Calculated properties

MACE-MPA-0 (machine-learned potential) run on orthorhombic InPt₂As [Pmn2₁, #31] finished: bulk modulus K = 133 GPa
MACE-MPA-0 (machine-learned potential) run on orthorhombic SnZnMgO₄ [Imma, #74] finished: bulk modulus K = 151 GPa
DFT-PBE run on cubic ordered Ba₀.₅Sr₀.₅Hf₀.₅Ti₀.₅O₃ [F4̄3m, #216] finished: bulk modulus K = 163 GPa
PET-MAD-S 1.6+D3(BJ) (machine-learned potential) run on ScInN2 [C2/m] finished: bulk modulus K = 199 GPa